ZnAuGe₂(010) (Pmn2₁, No. 31), slab thickness = 13.0 Å by DFT-PBEsol -> density of states within about 0.2 eV of the Fermi level 0.331 states/eV per atom